Simulation summary

## thermal ALD of CuAl on Al/Cu-terminated η2-CuAl(001) (axes b < c < a) from [CuCl]3, then AlH(CH3)2, doses: 10 Pa for 2 s then 100 Pa for 10 s, with 5 s purges
a mean-field microkinetic model on optB88-vdW//rev-vdW-DF2 (worse than guessing on published processes) results
remark: this model missed its lab check; growth may be false or begin too cold, as the functionals may put it too far downhill; growth from the precursor alone may be false; saturation is unsure, as dense layers rebuild the surface; unlimited, CVD-like growth from an endless supply of gas, off the film's composition; the amount may depend on the film's assumed reach; the co-reactant alone keeps depositing its own metal
net Al atom uptake per ALD cycle at 200 °C: 4200 atoms/nm²
net Cu atom uptake per ALD cycle at 200 °C: 88 atoms/nm²

## CpNiNO/AlH(CH₃)₂ thermal ALD of Ni₂Al₃ on Al-terminated Ni₂Al₃(101̄1), doses: 10 Pa for 2 s then 100 Pa for 10 s, with 5 s purges
a mean-field microkinetic model on rev-vdW-DF2 (worse than guessing on published processes) results
remark: this model missed its lab check; growth from the precursor alone may be false; the model has no sink for the precursor's carbon, so any that stays limits growth; the cycles deposit an excess of the co-reactant's metal, with solid C favoured; the co-reactant alone keeps depositing its own metal
net Al atom uptake per ALD cycle at 300 °C: 11 atoms/nm²
net Ni atom uptake per ALD cycle at 300 °C: 0.00 atoms/nm²
net Al atom uptake per ALD cycle at 400 °C: 210 atoms/nm²
net Ni atom uptake per ALD cycle at 400 °C: 0.00 atoms/nm²

## thermal ALD of Al3Ti on Al-terminated Al3Ti(110) from TiCpCl3, then Al(C2H5)3, doses: 10 Pa for 2 s then 100 Pa for 10 s, with 5 s purges
a mean-field microkinetic model on optB88-vdW//rev-vdW-DF2 (worse than guessing on published processes) results
remark: this model missed its lab check; the model has no sink for the precursor's carbon, so any that stays limits growth; no growth of Al3Ti, with solid TiC favoured; that may be false, as this functional puts deposition too far uphill
net Al atom uptake per ALD cycle at 400 °C: 0.00 atoms/nm²
net Ti atom uptake per ALD cycle at 400 °C: 0.00 atoms/nm²

## ABC-type thermal ALD of NiAl (A = Ni(Me-amd)2, B = Al(CH₃)₂Cl, C = H₂) on NiAl(100) with Al termination, doses: 10 Pa for 2 s then 100 Pa for 10 s then 100 Pa for 10 s, with 5 s purges, Me-amd: N,N'-dimethylacetamidinate
a mean-field microkinetic model on r2SCAN+rVV10//rev-vdW-DF2 (worse than guessing on published processes) results
remark: this model missed its lab check; growth from the precursor alone may be false; the precursor already loosens a ligand as it lands; the model has no sink for the precursor's carbon, so any that stays limits growth; growth, off the film's composition, with solid AlN favoured; the co-reactant alone keeps depositing its own metal
net Al atom uptake per ALD cycle at 300 °C: 2.6 atoms/nm²
net Ni atom uptake per ALD cycle at 300 °C: 1.6 atoms/nm²